Calculations on an ordered monolayer of the alcohol C10H5F17O (R-OH → RO* + H*, R = 1H,1H,2H,2H-perfluorodecyl, H* on a surface anion) on clean α-Al2O3(0001) surface (2.56 molecules per nm², 1 per cell) with BEEF-vdW on rev-vdW-DF2 geometries (remark: not checked against measurements) yield a per-molecule reaction energy ΔE_r (from the uncoated surface and gaseous reactant, ΔE_r < 0 favorable) of -2.33 eV.
Calculations on an ordered monolayer of the phosphonic acid C11H26NO3P (R-PO(OH)2 → RPO3H* + ½ H2, R = 11-aminoundecyl) on Cu(111) (clean surface) (5.21 molecules per nm², 2 per cell) with BEEF-vdW on rev-vdW-DF2 geometries (remark: not checked against measurements) yield a per-molecule reaction energy ΔE_r (from the uncoated surface and gaseous reactant, ΔE_r < 0 favorable) of -1.39 eV and a surface work function prior to functionalisation of 4.99 eV.
With rev-vdW-DF2, we obtain for an ordered monolayer of the thiol C2H6S (R-SH → RS* + ½ H2, R = ethyl) on bare W(110) (4.72 molecules per nm², 1 per cell) (remark: not checked against measurements) a per-molecule reaction energy ΔE_r (from the uncoated surface and gaseous reactant, ΔE_r < 0 favorable) of -2.51 eV, an area-normalized reaction energy with respect to the uncoated substrate and the vapor (negative values favorable) of -11.8 eV/nm² and a surface work function prior to functionalisation of 5.10 eV.
With rev-vdW-DF2, we obtain for an ordered monolayer of the phosphonic acid C8H19O3P (R-PO(OH)2 → RPO3H* + H*, R = octyl, H* on a surface anion) on bare (001)-oriented monoclinic HfO2 surface (3.79 molecules per nm², 1 per cell) (remark: not checked against measurements) a per-molecule reaction energy ΔE_r (from the uncoated surface and gaseous reactant, ΔE_r < 0 favorable) of -3.98 eV and an area-normalized reaction energy with respect to the uncoated substrate and the vapor (negative values favorable) of -15.1 eV/nm².
With BEEF-vdW on rev-vdW-DF2 geometries, we obtain for an ordered monolayer of the carboxylic acid C12H24O2 (R-COOH → RCOO* + H*, R = undecyl, H* on a surface anion) on clean Cu2O(111) surface (3.23 molecules per nm², 1 per cell) (remark: not checked against measurements; a non-stoichiometric surface may be more stable; protons moved, so the layer isn't quite the equation's product; includes a rearrangement of the surface) a per-molecule reaction energy ΔE_r (from the uncoated surface and gaseous reactant, ΔE_r < 0 favorable) of -2.03 eV.